Simulation summary

KGd11BiCu3O24 (space group P1)
functional: HSE06
remark: the magnetic order is undecided
magnetic moment: 0.2 μB/atom

Y3NiSb3 (space group P4/nmm)
functional: r2SCAN
magnetic moment: 0.0 μB/atom

Ru3Si (space group Pnma, no. 62)
functional: r2SCAN
magnetic moment: 0.0 μB/atom

Cs3K2O18Ti8 (space group Pm, no. 6)
functional: r2SCAN
magnetic moment: 0.0 μB/atom

Na2O12S3Sn2 (space group I213, no. 199)
functional: PBEsol
magnetic moment: 0.0 μB/atom

Ir3Si (space group I4/mcm, no. 140)
functional: PBEsol
magnetic moment: 0.0 μB/atom

Hf3Tl2CN (space group P21/m)
functional: r2SCAN
magnetic moment: 0.0 μB/atom

BeGeP2 (space group Pna21)
functional: HSE06
magnetic moment: 0.0 μB/atom

Li3GeBO5 (space group Pna21)
functional: r2SCAN
magnetic moment: 0.0 μB/atom

CaLuSi2 (space group P21/m, no. 11)
functional: r2SCAN
magnetic moment: 0.0 μB/atom

OPd (space group Fm-3m, no. 225)
functional: r2SCAN
magnetic moment: 0.0 μB/atom

BiHf4N3Pb (space group P3m1, no. 156)
functional: r2SCAN
magnetic moment: 0.0 μB/atom

O25Ti4W6 (space group Cmcm, no. 63)
functional: r2SCAN+U
magnetic moment: 0.0 μB/atom

GeTe4Y2 (space group R-3m, no. 166)
functional: r2SCAN+D4
magnetic moment: 0.0 μB/atom

BHfRh3 (space group Pm-3m, no. 221)
functional: r2SCAN
magnetic moment: 0.0 μB/atom

N4RbTi3 (space group P21/m, no. 11)
functional: r2SCAN
magnetic moment: 0.0 μB/atom

AuMn7Pt23Th (space group Amm2, no. 38)
functional: r2SCAN
magnetic moment: 1.0 μB/atom

NaP2S6Y (space group P-1, no. 2)
functional: r2SCAN
magnetic moment: 0.0 μB/atom

CuMgTi (space group P4/nmm, no. 129)
functional: r2SCAN
magnetic moment: 0.0 μB/atom

F4HgRb2 (space group Cmce, no. 64)
functional: r2SCAN+rVV10
magnetic moment: 0.0 μB/atom

CaGaSiN3 (space group Pmc21)
functional: r2SCAN
magnetic moment: 0.0 μB/atom

Ba2IrO6Sb (space group Fm-3m, no. 225)
functional: HSE06
magnetic moment: 0.0 μB/atom

CsSc3S5 (space group C2/m)
functional: r2SCAN+rVV10
magnetic moment: 0.0 μB/atom

Cr4La11N20Th (space group P4, no. 75)
functional: r2SCAN
magnetic moment: 0.0 μB/atom

Nb7O30Ti5Tl6 (space group Cm, no. 8)
functional: r2SCAN
remark: the magnetic order is undecided
magnetic moment: 0.0 μB/atom

Bi2Ni3S2 (space group I213, no. 199)
functional: r2SCAN+rVV10
magnetic moment: 0.0 μB/atom

N3V12W (space group R-3, no. 148)
functional: r2SCAN
magnetic moment: 0.0 μB/atom

Sc6Pd16Ge7 (space group Fm-3m)
functional: r2SCAN
magnetic moment: 0.0 μB/atom

Al2BN3 (space group Cmc21, no. 36)
functional: r2SCAN
magnetic moment: 0.0 μB/atom

B2MoO6 (space group Pnma, no. 62)
functional: r2SCAN
magnetic moment: 0.0 μB/atom

BBi3Ge5HLaO17 (space group P1, no. 1)
functional: r2SCANh
magnetic moment: 0.0 μB/atom

O2Pb (space group Pm, no. 6)
functional: r2SCAN
remark: the magnetic order is undecided
magnetic moment: 0.0 μB/atom